First-principles data

[DFT-HSE06] monoclinic ScInGaAlAs₄ (space group Pm): calculated bandgap = 1.36 eV